- SrGeSO6 (space group P312): r2SCAN meta-GGA volume 11.7 Å³ per atom
- PtCu2Al (space group P4/mmm): r2SCAN meta-GGA volume 13.0 Å³ per atom
- In2GaSb3 (space group P3m1): DFT (PBEsol) volume 32.6 Å³ per atom
- CuPt4 (space group I4/m), (001) biaxial strain, ε = +0.8%: DFT (PBEsol) volume 14.4 Å³ per atom
- MgCd3TeS2Se (space group Pm): MS1 volume 28.2 Å³ per atom
- Mg3ZnGe2O8 (space group P-3m1): DFT (PBEsol) volume 11.0 Å³ per atom
- MnCo2Ge (space group Fm-3m), +1.6% uniaxial strain along [111]: DFT (PBEsol) volume 11.4 Å³ per atom
- LaCu2InO4 (space group P-3m1), (0001) biaxial strain, ε = -1.5%: r2SCAN+rVV10 volume 15.6 Å³ per atom
- SrPbS2 (space group P4/mmm): DFT-LDA volume 25.7 Å³ per atom
- WIrNiSi3 (space group Pmm2): PET-OMat-S (machine-learned potential) volume 15.3 Å³ per atom
- MgY2Ag (space group P4/mmm): HISS volume 26.0 Å³ per atom
- NaTaO2 (space group P63/mmc): r2SCAN+D3(BJ) volume 10.7 Å³ per atom